Formula; Space group; Theory; Interband ε_2 averaged over 800–2500 nm
Al2PtPd9; P4/mmm; r²SCAN; 61
Nd2Co3Al9; Cmcm; r²SCAN; 19
Cu2RhHf; I4/mmm; r²SCAN; 8.5
PdNiNbTa; P4mm; r²SCAN; 32
Pd8Sb2S; C2/m; r²SCAN; 35
LaMgIn2Al; I-4m2; r²SCAN; 33
Zr3Ru5Si2; P4/mbm; r²SCAN; 20
AuPdHf; P4/nmm; r²SCAN; 12